Within r²SCAN, tetragonal PbSe₂ (I4/mcm) (under biaxial strain of +1.5% in the (001) plane) is found to have an atomic volume of 27.7 Å3/atom.
Within HSE, monoclinic ordered Zn₀.₅Cd₀.₅Te (Cm) is found to have an atomic volume of 32.0 Å3/atom.
Within HSE, tetragonal Nb₃IrNi₂ (P4/mmm) (keeping the Nb₃IrPt₂ lattice) is found to have a calculated VBM–CBM gap of 0.00 eV.
orthorhombic ZnYAl₄ (Immm) was studied in SevenNet-l3i5 (machine-learned potential), where its formation enthalpy equals -0.25 eV per atom.
tetragonal GaMoO₄F (P4/nmm) (4 GPa) was studied in HSE12s (remark: without LO-TO splitting), where its highest-frequency Γ mode without LO–TO splitting equals 1076 1/cm.
Within HISS+SOC, tetragonal NaCuInGaTe₄ (I-4) (keeping the AgCuInGaTe₄ lattice) is found to have a calculated direct band gap of 1.712 eV.
tetragonal SrFe₂C₂ (I4/mmm) was studied in SCAN (remark: doubtful: it includes the strain energy of another functional's geometry), where its formation enthalpy equals 0.04 eV per atom.
Within GGA-PBEsol, orthorhombic Ga₂Al₃P₃As₂ (Imm2) is found to have a hole conductivity effective mass (directional harmonic mean) of 0.245 mₑ, a G_Hill of 45.32 GPa, an E_VRH of 114.3 GPa, a polycrystalline Poisson's ratio ν (Hill average) of 0.261 and a Vickers hardness predicted by an empirical model of 6.844 GPa.